DFT results

dimanganese silicate (Fd$\bar{3}$m), lattice parameters set to Co$_2$SiO$_4$ values by AM05 (remark: doubtful) -> density of states within about 0.4 eV of the Fermi level 0.395 states/eV per atom, spin polarisation near the Fermi level 50.88 %